Computed values

At the r2SCAN+rVV10 level, C14H16N4O4Sn [P-1] shows an electrons per atom (filled shells, N 2p) of 2.6, a band centre from the valence band top (filled shells, N 2p) of -5.78 eV, an electrons per atom (filled shells, H 1s) of 0.7, a band centre from the valence band top (filled shells, H 1s) of -5.34 eV, an electrons per atom (filled shells, Sn 5s) of 1.0 and a band centre from the valence band top (filled shells, Sn 5s) of -6.56 eV.